Calculated properties

bare monoclinic ZrO2(-111), Se atom (in HSe; bonded to H, and to 2 Zr of the surface) of reacted H2Se (split into HSe (on Zr) and H (on O)), coverage 0.75 per nm² by r²SCAN on r²SCAN+rVV10 geometries (remark: other products may be lower) -> Se Bader charge (ground state) -0.53 e, Bader charge on core-ionised Se, counting the hole's positive charge -0.17 e, Bader electron gain ΔN of the adsorbate in response to core ionization (overestimates the transferred charge) 0.32
sphalerite ZnSe, lithium substitutional on zinc complexed with a vacancy on the selenium sublattice, charge +1, atom: Se with 3 Zn at 2.41 to 2.43 Å and 1 Li at 2.42 Å, 2.4 Å from the defect by DFT (r2SCAN) -> net Bader charge on Se in the ground state -0.93 e, Se Bader charge variation ΔQ with respect to the perfect lattice -0.13 e